{"compound": "RaBaPo2", "space_group": "Fd-3m", "method": "DFT (r2SCAN)", "density [g/cm³]": 6.66, "energy above competing phases [meV/atom]": 2, "cohesive energy [eV/atom]": 3.79}